Task: estimate the transition-state theory on HSE06-D3(BJ)//r2SCAN+rVV10 result for MoCl5 adsorbed on a full inhibitor layer of dichlorodimethylsilane (bound by SiMe2Cl2 + H* → SiC2H6Cl* + HCl; 2.8 per nm²) on amorphous SiO2 with 4.1 OH per nm² (1.45 nm² cell) (remark: not checked against measurements; one patch of a glass that a learned potential made; the slab has a lower form; with estimated vibrations).
Answer: log10 of the rate constant of molecular desorption in s⁻¹ (250 °C) 11.6 and log10 of the rate constant of molecular desorption in s⁻¹ (400 °C) 12.7